Computed values

| crystal | symmetry | method | cell volume per atom [Å^3/atom] |
|---|---|---|---|
| olivine MgMnGeO₄ | - | r2SCAN+U | 11.6 |
| BeAl2SiAs4 | I-42m | DFT-r2SCAN | 20.9 |